{"formula": "SrPdGa3", "sg": "Cmcm", "case": "r2SCAN structure, axes c < a < b", "xc": "PBEsol + Boltzmann transport with a constant mean free path", "remark": "the same calculation in r2SCAN missed its lab check; a component's sign depends on the scattering that is assumed", "ordinary weak-field Hall coefficient at 295 K (negative if electron-like) (field along a) [×10⁻¹⁰ m³/C]": 0.168, "ordinary weak-field Hall coefficient at 295 K (negative if electron-like) (field along b) [×10⁻¹⁰ m³/C]": -0.814, "ordinary weak-field Hall coefficient at 295 K (negative if electron-like) (field along c) [×10⁻¹⁰ m³/C]": -4.11, "ordinary weak-field Hall coefficient at 295 K (negative if electron-like) (averaged over directions) [×10⁻¹⁰ m³/C]": -1.58}
{"formula": "hexagonal Ag5Sr", "sg": "P6/mmm", "case": "r2SCAN structure", "xc": "r²SCAN + Boltzmann transport with a constant mean free path", "remark": "this method missed its lab check", "ordinary weak-field Hall coefficient at 295 K (negative if electron-like) (field along a) [×10⁻¹⁰ m³/C]": -1.26, "ordinary weak-field Hall coefficient at 295 K (negative if electron-like) (field along c) [×10⁻¹⁰ m³/C]": -2.87, "ordinary weak-field Hall coefficient at 295 K (negative if electron-like) (averaged over directions) [×10⁻¹⁰ m³/C]": -1.80}
{"formula": "δ-Al3Ni2", "sg": "P-3m1", "case": "r2SCAN structure", "xc": "LAK + Boltzmann transport with a constant relaxation time", "remark": "the same calculation in r2SCAN missed its lab check on Hall coefficients for a constant mean free path", "ordinary weak-field Hall coefficient at 295 K (negative if electron-like) (field along a) [×10⁻¹⁰ m³/C]": 3.08, "ordinary weak-field Hall coefficient at 295 K (negative if electron-like) (field along c) [×10⁻¹⁰ m³/C]": 4.09, "ordinary weak-field Hall coefficient at 295 K (negative if electron-like) (averaged over directions) [×10⁻¹⁰ m³/C]": 3.42}
{"formula": "tetragonal AuZr2", "sg": "I4/mmm", "case": "r2SCAN structure", "xc": "LAK + Boltzmann transport with a constant relaxation time", "remark": "the same calculation in r2SCAN missed its lab check on Hall coefficients for a constant mean free path; the lattice has imaginary phonons at 295 K in one or more functionals", "ordinary weak-field Hall coefficient at 295 K (negative if electron-like) (field along a) [×10⁻¹⁰ m³/C]": 7.71, "ordinary weak-field Hall coefficient at 295 K (negative if electron-like) (field along c) [×10⁻¹⁰ m³/C]": 1.31, "ordinary weak-field Hall coefficient at 295 K (negative if electron-like) (averaged over directions) [×10⁻¹⁰ m³/C]": 5.58}
{"formula": "hexagonal Cu4Zr3Si2", "sg": "P-62m", "case": "r2SCAN structure", "xc": "HSE06 + Boltzmann transport with a constant mean free path", "remark": "the same calculation in r2SCAN missed its lab check; a component's sign depends on the scattering that is assumed", "ordinary weak-field Hall coefficient at 295 K (negative if electron-like) (field along a) [×10⁻¹⁰ m³/C]": -10.3, "ordinary weak-field Hall coefficient at 295 K (negative if electron-like) (field along c) [×10⁻¹⁰ m³/C]": -3.22, "ordinary weak-field Hall coefficient at 295 K (negative if electron-like) (averaged over directions) [×10⁻¹⁰ m³/C]": -7.92}
{"formula": "hexagonal Pd5Ba", "sg": "P6/mmm", "case": "r2SCAN structure", "xc": "HSE06 + Boltzmann transport with a constant relaxation time", "remark": "the same calculation in r2SCAN missed its lab check on Hall coefficients for a constant mean free path; a component's sign depends on the scattering that is assumed", "ordinary weak-field Hall coefficient at 295 K (negative if electron-like) (field along a) [×10⁻¹⁰ m³/C]": -1.99, "ordinary weak-field Hall coefficient at 295 K (negative if electron-like) (field along c) [×10⁻¹⁰ m³/C]": 1.63, "ordinary weak-field Hall coefficient at 295 K (negative if electron-like) (averaged over directions) [×10⁻¹⁰ m³/C]": -0.785}
{"formula": "dhcp lanthanum metal", "sg": "P63/mmc", "case": "r2SCAN structure", "xc": "PBEsol + Boltzmann transport with a constant relaxation time", "remark": "the same calculation in r2SCAN missed its lab check on Hall coefficients for a constant mean free path; the structure isn't fully relaxed; the lattice has imaginary phonons at 295 K in one or more functionals", "ordinary weak-field Hall coefficient at 295 K (negative if electron-like) (field along a) [×10⁻¹⁰ m³/C]": -1.62, "ordinary weak-field Hall coefficient at 295 K (negative if electron-like) (field along c) [×10⁻¹⁰ m³/C]": -3.31, "ordinary weak-field Hall coefficient at 295 K (negative if electron-like) (averaged over directions) [×10⁻¹⁰ m³/C]": -2.18}
{"formula": "orthorhombic InLa2Si2", "sg": "Pbam", "case": "r2SCAN structure, axes c < a < b", "xc": "r²SCAN + spin-orbit coupling + Boltzmann transport with a constant mean free path", "remark": "the same calculation in r2SCAN missed its lab check; a component's sign depends on the scattering that is assumed; so anisotropic that a polycrystal's value can lie far from the mean", "ordinary weak-field Hall coefficient at 295 K (negative if electron-like) (field along a) [×10⁻¹⁰ m³/C]": 2.85, "ordinary weak-field Hall coefficient at 295 K (negative if electron-like) (field along b) [×10⁻¹⁰ m³/C]": 2.17, "ordinary weak-field Hall coefficient at 295 K (negative if electron-like) (field along c) [×10⁻¹⁰ m³/C]": 31.7, "ordinary weak-field Hall coefficient at 295 K (negative if electron-like) (averaged over directions) [×10⁻¹⁰ m³/C]": 12.3}
{"formula": "cubic SnCu4Sc", "sg": "F-43m", "case": "r2SCAN structure", "xc": "HSE06 + Boltzmann transport with a constant mean free path", "remark": "the same calculation in r2SCAN missed its lab check; the lattice has imaginary phonons at 295 K in one or more functionals", "ordinary weak-field Hall coefficient at 295 K (negative if electron-like) [×10⁻¹⁰ m³/C]": -2.22}
{"formula": "trigonal Ta2N (tantalum heminitride)", "sg": "P-3m1", "case": "r2SCAN structure", "xc": "r²SCAN + Boltzmann transport with a constant relaxation time", "remark": "this method missed its lab check on Hall coefficients for a constant mean free path", "ordinary weak-field Hall coefficient at 295 K (negative if electron-like) (field along a) [×10⁻¹⁰ m³/C]": -1.45, "ordinary weak-field Hall coefficient at 295 K (negative if electron-like) (field along c) [×10⁻¹⁰ m³/C]": -1.38, "ordinary weak-field Hall coefficient at 295 K (negative if electron-like) (averaged over directions) [×10⁻¹⁰ m³/C]": -1.43}
{"formula": "SnMo6S8", "sg": "R-3", "case": "r2SCAN structure", "xc": "LAK + Boltzmann transport with a constant relaxation time", "remark": "the same calculation in r2SCAN missed its lab check on Hall coefficients for a constant mean free path; the mean Hall coefficient's sign depends on the scattering that is assumed", "ordinary weak-field Hall coefficient at 295 K (negative if electron-like) (field along a) [×10⁻¹⁰ m³/C]": -2.31, "ordinary weak-field Hall coefficient at 295 K (negative if electron-like) (field along c) [×10⁻¹⁰ m³/C]": -1.77, "ordinary weak-field Hall coefficient at 295 K (negative if electron-like) (averaged over directions) [×10⁻¹⁰ m³/C]": -2.13}
{"formula": "hexagonal Pt2Ca", "sg": "P63/mmc", "case": "r2SCAN structure", "xc": "r²SCAN + spin-orbit coupling + Boltzmann transport with a constant mean free path", "remark": "the same calculation in r2SCAN missed its lab check; a component's sign depends on the scattering that is assumed", "ordinary weak-field Hall coefficient at 295 K (negative if electron-like) (field along a) [×10⁻¹⁰ m³/C]": -8.51, "ordinary weak-field Hall coefficient at 295 K (negative if electron-like) (field along c) [×10⁻¹⁰ m³/C]": -3.96, "ordinary weak-field Hall coefficient at 295 K (negative if electron-like) (averaged over directions) [×10⁻¹⁰ m³/C]": -6.99}
{"formula": "YPb3", "sg": "Pm-3m", "xc": "PBEsol + Boltzmann transport with electron-phonon scattering", "remark": "the same calculation in r2SCAN missed its lab check on Hall coefficients for a constant mean free path", "ordinary weak-field Hall coefficient at 295 K (negative if electron-like) [×10⁻¹⁰ m³/C]": 0.605, "phonon-limited Hall mobility at 295 K [cm²/(V s)]": 2.6}
{"formula": "tetragonal Sn2Zn2Ba", "sg": "P4/nmm", "case": "r2SCAN structure", "xc": "r²SCAN + spin-orbit coupling + Boltzmann transport with a constant mean free path", "remark": "the same calculation in r2SCAN missed its lab check; may not be converged; so anisotropic that a polycrystal's value can lie far from the mean", "ordinary weak-field Hall coefficient at 295 K (negative if electron-like) (field along a) [×10⁻¹⁰ m³/C]": 8.31, "ordinary weak-field Hall coefficient at 295 K (negative if electron-like) (field along c) [×10⁻¹⁰ m³/C]": 0.889, "ordinary weak-field Hall coefficient at 295 K (negative if electron-like) (averaged over directions) [×10⁻¹⁰ m³/C]": 5.83}
{"formula": "cubic TlLa3C", "sg": "Pm-3m", "case": "r2SCAN structure", "xc": "LAK + Boltzmann transport with a constant mean free path", "remark": "the same calculation in r2SCAN missed its lab check", "ordinary weak-field Hall coefficient at 295 K (negative if electron-like) [×10⁻¹⁰ m³/C]": 7.42}
{"formula": "rhombohedral Ir7La2", "sg": "R-3m", "case": "r2SCAN structure", "xc": "PBEsol + Boltzmann transport with a constant relaxation time", "remark": "the same calculation in r2SCAN missed its lab check on Hall coefficients for a constant mean free path", "ordinary weak-field Hall coefficient at 295 K (negative if electron-like) (field along a) [×10⁻¹⁰ m³/C]": 4.32, "ordinary weak-field Hall coefficient at 295 K (negative if electron-like) (field along c) [×10⁻¹⁰ m³/C]": 2.52, "ordinary weak-field Hall coefficient at 295 K (negative if electron-like) (averaged over directions) [×10⁻¹⁰ m³/C]": 3.72}